When a 180° wall with an (010) wall plane in the polar o-phase (Pca2_1) of HfO2 (with the tetragonal pattern reversed and the polar layers shifted by half a cell, at -1% biaxial strain across the polar axis) is calculated with r2SCAN+rVV10 (remark: not checked against measurements; the cell's two walls differ; a lower form on the path isn't counted), the domain wall energy is 357.9 mJ/m², the areal energy barrier for the whole domain wall to move by one step, oxygen not leaving its cation tetrahedron is 550.2 mJ/m² and the critical electric field for barrier-free sideways motion of the whole domain boundary at 0 K, with no O leaving its cation tetrahedron is 42 MV/cm.

When the intermediate in the aqueous cleavage of the Si-O bond of Si(OSiH3)2F-OSiH3 (a cluster model of SiO2) by HCl (3 further explicit waters, etchant at 1 mol/L, its parts already together, associative path; at this point: adduct) is calculated with ωB97M-V/SMD//B3LYP-D4, the Si(central)–O(leaving) Wiberg index is 0.68, the IAO atomic charge at the Si centre is 1.83 e, the leaving-oxygen IAO charge is -0.99 e and the Wiberg bond index (WBI) for the new Si-Cl bond is 0.47.

When SiH2* → SiH* + H* on Ru(0001) is calculated with harmonic transition-state theory on rev-vdW-DF2 (remark: this method missed its lab check on barriers), the log10 kb (s⁻¹ per site, unit coverages) at 300 °C is 11.9.

We ran optB88-vdW//rev-vdW-DF2 on the reaction CuCl* → Cu* + Cl* on Al-terminated θ-CuAl2(001) precovered with 3.4 CH3CH(CH2)CH3 per nm² (1.46 nm² cell) (remark: the same calculation in rev-vdW-DF2 missed its lab check on clean surfaces' barriers; the surface itself rearranges; the layer rearranges into a higher form than its reference, and a lower one may exist; no saddle, as the path falls straight to the products) and found that its energy of the highest point on the proposed path relative to the adsorbed reactant is 0.18 eV, its peak energy of the proposed pathway relative to the adsorbed products at infinite separation is 0.85 eV and its barrier along the proposed path, relative to the gas-phase reactant is -3.12 eV.